{"formula": "Ba5Sr7Ca", "sg": "C2/m", "xc": "r2SCAN", "mean Bader basin volume V_Bader of Ba [Å3]": 56.2, "mean Bader basin volume V_Bader of Sr [Å3]": 60.8, "mean Bader basin volume V_Bader of Ca [Å3]": 68.2}
{"formula": "NaCaAlSi2O7", "sg": "P2_1", "xc": "r2SCAN", "mean Bader basin volume V_Bader of Na [Å3]": 8.9, "mean Bader basin volume V_Bader of Ca [Å3]": 11.9, "mean Bader basin volume V_Bader of Al [Å3]": 3.5, "mean Bader basin volume V_Bader of Si [Å3]": 2.8, "mean Bader basin volume V_Bader of O [Å3]": 16.7}
{"formula": "AlNb3(AsO4)6", "sg": "R3", "xc": "r2SCAN", "mean Bader basin volume V_Bader of Al [Å3]": 3.2, "mean Bader basin volume V_Bader of Nb [Å3]": 8.8, "mean Bader basin volume V_Bader of As [Å3]": 7.7, "mean Bader basin volume V_Bader of O [Å3]": 16.5}
{"formula": "Ta6MnGa2", "sg": "P-62m", "xc": "r2SCAN", "mean Bader basin volume V_Bader of Ta [Å3]": 16.5, "mean Bader basin volume V_Bader of Mn [Å3]": 14.8, "mean Bader basin volume V_Bader of Ga [Å3]": 17.3}
{"formula": "Ta2PdSe6", "sg": "C2/m", "xc": "r²SCAN+rVV10", "mean Bader basin volume V_Bader of Pd [Å3]": 18.6, "mean Bader basin volume V_Bader of Ta [Å3]": 13.1, "mean Bader basin volume V_Bader of Se [Å3]": 26.0}
{"formula": "Ba2MgAu4Al3", "sg": "P-4m2", "xc": "r2SCAN", "mean Bader basin volume V_Bader of Ba [Å3]": 25.8, "mean Bader basin volume V_Bader of Mg [Å3]": 7.5, "mean Bader basin volume V_Bader of Au [Å3]": 34.5, "mean Bader basin volume V_Bader of Al [Å3]": 11.9}
{"formula": "Sc2MoC2", "sg": "C2/c", "xc": "r2SCAN", "mean Bader basin volume V_Bader of Sc [Å3]": 11.1, "mean Bader basin volume V_Bader of Mo [Å3]": 19.6, "mean Bader basin volume V_Bader of C [Å3]": 14.2}
{"formula": "Mg5Pd4Au", "sg": "P4/mmm", "xc": "r2SCAN", "mean Bader basin volume V_Bader of Mg [Å3]": 5.6, "mean Bader basin volume V_Bader of Pd [Å3]": 26.1, "mean Bader basin volume V_Bader of Au [Å3]": 28.3}
{"formula": "HfFeCoSn", "sg": "F-43m", "xc": "r2SCAN", "mean Bader basin volume V_Bader of Hf [Å3]": 13.5, "mean Bader basin volume V_Bader of Fe [Å3]": 14.3, "mean Bader basin volume V_Bader of Co [Å3]": 14.4, "mean Bader basin volume V_Bader of Sn [Å3]": 18.6}
{"formula": "Y2MgMnC", "sg": "P4/mmm", "xc": "r2SCAN", "mean Bader basin volume V_Bader of Y [Å3]": 18.2, "mean Bader basin volume V_Bader of Mg [Å3]": 25.5, "mean Bader basin volume V_Bader of Mn [Å3]": 22.9, "mean Bader basin volume V_Bader of C [Å3]": 16.7}
{"formula": "Sc8PTe3S3", "sg": "R-3m", "xc": "r2SCAN", "mean Bader basin volume V_Bader of Sc [Å3]": 13.6, "mean Bader basin volume V_Bader of P [Å3]": 27.6, "mean Bader basin volume V_Bader of Te [Å3]": 37.8, "mean Bader basin volume V_Bader of S [Å3]": 27.3}
{"formula": "Rb2Zn3AcF12", "sg": "R-3m", "xc": "r2SCAN", "mean Bader basin volume V_Bader of Rb [Å3]": 26.8, "mean Bader basin volume V_Bader of Zn [Å3]": 8.1, "mean Bader basin volume V_Bader of Ac [Å3]": 19.8, "mean Bader basin volume V_Bader of F [Å3]": 14.8}
{"formula": "ZrTiMo", "sg": "Imma", "xc": "r2SCAN", "mean Bader basin volume V_Bader of Zr [Å3]": 17.4, "mean Bader basin volume V_Bader of Ti [Å3]": 13.6, "mean Bader basin volume V_Bader of Mo [Å3]": 24.4}
{"formula": "CaCeI6", "sg": "C2/c", "xc": "r²SCAN+rVV10", "mean Bader basin volume V_Bader of Ca [Å3]": 14.4, "mean Bader basin volume V_Bader of Ce [Å3]": 20.3, "mean Bader basin volume V_Bader of I [Å3]": 51.5}
{"formula": "CaAgGa2Al2", "sg": "P-3m1", "xc": "r2SCAN", "mean Bader basin volume V_Bader of Ca [Å3]": 14.0, "mean Bader basin volume V_Bader of Ag [Å3]": 21.4, "mean Bader basin volume V_Bader of Ga [Å3]": 27.2, "mean Bader basin volume V_Bader of Al [Å3]": 13.0}
{"formula": "Ni7Rh2Cu2", "sg": "P-1", "xc": "r2SCAN", "mean Bader basin volume V_Bader of Ni [Å3]": 10.8, "mean Bader basin volume V_Bader of Rh [Å3]": 14.5, "mean Bader basin volume V_Bader of Cu [Å3]": 10.6}
{"formula": "LiAgCuCl4", "sg": "Imma", "xc": "r²SCAN+U", "mean Bader basin volume V_Bader of Li [Å3]": 3.7, "mean Bader basin volume V_Bader of Ag [Å3]": 22.9, "mean Bader basin volume V_Bader of Cu [Å3]": 11.0, "mean Bader basin volume V_Bader of Cl [Å3]": 27.6}
{"formula": "K2HgF5", "sg": "C2/c", "xc": "r2SCAN", "mean Bader basin volume V_Bader of K [Å3]": 19.9, "mean Bader basin volume V_Bader of Hg [Å3]": 16.5, "mean Bader basin volume V_Bader of F [Å3]": 17.0}
{"formula": "CuInCrS4", "sg": "Imma", "xc": "r2SCAN", "mean Bader basin volume V_Bader of Cu [Å3]": 14.1, "mean Bader basin volume V_Bader of In [Å3]": 14.4, "mean Bader basin volume V_Bader of Cr [Å3]": 9.7, "mean Bader basin volume V_Bader of S [Å3]": 23.7}
{"formula": "MnSc2NpO8", "sg": "Cmmm", "xc": "r²SCAN+U", "mean Bader basin volume V_Bader of Mn [Å3]": 6.9, "mean Bader basin volume V_Bader of Sc [Å3]": 8.4, "mean Bader basin volume V_Bader of Np [Å3]": 14.0, "mean Bader basin volume V_Bader of O [Å3]": 13.0}
{"formula": "HfAu4Zn3", "sg": "P4/mmm", "xc": "r2SCAN", "mean Bader basin volume V_Bader of Hf [Å3]": 12.8, "mean Bader basin volume V_Bader of Au [Å3]": 21.1, "mean Bader basin volume V_Bader of Zn [Å3]": 12.1}
{"formula": "AgHgInBr4", "sg": "C2/m", "xc": "r²SCAN+rVV10", "mean Bader basin volume V_Bader of Ag [Å3]": 22.2, "mean Bader basin volume V_Bader of Hg [Å3]": 30.8, "mean Bader basin volume V_Bader of In [Å3]": 18.8, "mean Bader basin volume V_Bader of Br [Å3]": 36.1}
{"formula": "CaScMgIn", "sg": "F-43m", "xc": "r2SCAN", "mean Bader basin volume V_Bader of Ca [Å3]": 15.0, "mean Bader basin volume V_Bader of Sc [Å3]": 17.2, "mean Bader basin volume V_Bader of Mg [Å3]": 22.5, "mean Bader basin volume V_Bader of In [Å3]": 46.5}
{"formula": "Y2Ir3CuGa4", "sg": "P-4m2", "xc": "r2SCAN", "mean Bader basin volume V_Bader of Y [Å3]": 15.2, "mean Bader basin volume V_Bader of Ir [Å3]": 24.9, "mean Bader basin volume V_Bader of Cu [Å3]": 14.3, "mean Bader basin volume V_Bader of Ga [Å3]": 14.2}
{"formula": "Sr4Fe3O10", "sg": "P-1", "xc": "r²SCAN+U", "mean Bader basin volume V_Bader of Sr [Å3]": 16.6, "mean Bader basin volume V_Bader of Fe [Å3]": 7.5, "mean Bader basin volume V_Bader of O [Å3]": 14.2}
{"formula": "Ti2NbTe", "sg": "P4/mmm", "xc": "r2SCAN", "mean Bader basin volume V_Bader of Ti [Å3]": 12.7, "mean Bader basin volume V_Bader of Nb [Å3]": 21.2, "mean Bader basin volume V_Bader of Te [Å3]": 26.3}
{"formula": "La15Ge9O", "sg": "P63mc", "xc": "r2SCAN", "mean Bader basin volume V_Bader of La [Å3]": 26.5, "mean Bader basin volume V_Bader of Ge [Å3]": 35.0, "mean Bader basin volume V_Bader of O [Å3]": 13.9}
{"formula": "La7Ir4Pd", "sg": "Cm", "xc": "r2SCAN", "mean Bader basin volume V_Bader of La [Å3]": 24.6, "mean Bader basin volume V_Bader of Ir [Å3]": 34.0, "mean Bader basin volume V_Bader of Pd [Å3]": 31.8}
{"formula": "Sc3Pd4In4", "sg": "Immm", "xc": "r2SCAN", "mean Bader basin volume V_Bader of Sc [Å3]": 11.9, "mean Bader basin volume V_Bader of Pd [Å3]": 23.5, "mean Bader basin volume V_Bader of In [Å3]": 21.8}
{"formula": "Mg4Au3Ga", "sg": "P4/mmm", "xc": "r2SCAN", "mean Bader basin volume V_Bader of Mg [Å3]": 5.9, "mean Bader basin volume V_Bader of Au [Å3]": 30.0, "mean Bader basin volume V_Bader of Ga [Å3]": 28.7}
{"formula": "Na3Sc3TiS8", "sg": "R-3m", "xc": "r2SCAN", "mean Bader basin volume V_Bader of Na [Å3]": 9.1, "mean Bader basin volume V_Bader of Sc [Å3]": 10.0, "mean Bader basin volume V_Bader of Ti [Å3]": 9.0, "mean Bader basin volume V_Bader of S [Å3]": 30.7}
{"formula": "Sc2Rh5GeSi2", "sg": "P4/mbm", "xc": "r2SCAN", "mean Bader basin volume V_Bader of Sc [Å3]": 10.3, "mean Bader basin volume V_Bader of Rh [Å3]": 18.6, "mean Bader basin volume V_Bader of Ge [Å3]": 15.3, "mean Bader basin volume V_Bader of Si [Å3]": 10.4}